MnReFe4Al6 [C2/m]; PBEsol; volume: 12 Å³/atom
Cs2NaMnH6 [P-3m1]; MACE-MPA-0 (machine-learned potential); volume: 19 Å³/atom
TaW4Mo5 [P4/mmm]; PET-OMAD-S (machine-learned potential); volume: 16 Å³/atom
Pt3Au [Pm-3m]; MACE-MPA-0 (machine-learned potential); volume: 16 Å³/atom
Sr2Ir2Si [C2/c]; PBEsol; volume: 22 Å³/atom
ScPtNiGa [P63mc]; MACE-MPA-0 (machine-learned potential); volume: 16 Å³/atom
Cs3RbTeSSe4 [Cm]; MS0; volume: 40 Å³/atom
Ac4O4BrCl3 [I4mm]; r²SCAN; volume: 22 Å³/atom
VW [Imma]; PET-OMAD-S (machine-learned potential); volume: 14 Å³/atom
Nb2Ru6B [Fm-3m]; r²SCAN; volume: 14 Å³/atom
IrCoNi2Al4 [Pmm2]; PET-OMat-S (machine-learned potential); volume: 12 Å³/atom
Cs2BaCdHgS4 [Cm]; PBEsol; volume: 31 Å³/atom
ZrTiMoPd [F-43m]; SevenNet-0 (machine-learned potential); volume: 17 Å³/atom
Ti2TaFe [P4/mmm]; r2SCAN+rVV10; volume: 15 Å³/atom
Mn2PtNi6 [C2/m]; PBEsol; volume: 11 Å³/atom
HfTiSnSe6 [Cm]; rev-vdW-DF2; volume: 25 Å³/atom
HfTa5W6 [Immm]; PBEsol; volume: 17 Å³/atom
Ba2SrCl6 [Immm]; PBEsol; volume: 30 Å³/atom
Y6RhZn5 [Cmmm]; r²SCAN; volume: 22 Å³/atom
Tl4ZnHgSn2S8 [P2]; PET-OMat-S (machine-learned potential); volume: 29 Å³/atom
Zr3S2Se3Te [Cm]; rev-vdW-DF2; volume: 25 Å³/atom
Zn2HgIn3P3S3 [Cm]; PBEsol; volume: 23 Å³/atom
ScCuOS [P4/nmm]; SevenNet-l3i5+D3(BJ) (machine-learned potential); volume: 13 Å³/atom
HfNiP [Pnma]; r²SCAN; volume: 14 Å³/atom
Mg2GeSiO6 [Cc]; r²SCAN; volume: 10 Å³/atom
Sc2Hf3ZrZn6 [I4mm]; PET-MAD-S 1.6 (machine-learned potential); volume: 18 Å³/atom
Cd2Sn2As3P [Fmm2]; r²SCAN; volume: 28 Å³/atom
In3GaSbAs3 [Pm]; HSE06; volume: 30 Å³/atom
Hf5NbB4 [P4/m]; PET-OMat-S (machine-learned potential); volume: 14 Å³/atom
BaAlAsPO8 [P3m1]; MACE-MPA-0 (machine-learned potential); volume: 15 Å³/atom
B3AlNP3 [Amm2]; HSE06; volume: 12 Å³/atom
IrCoGa2 [P4/mmm]; PBEsol; volume: 13 Å³/atom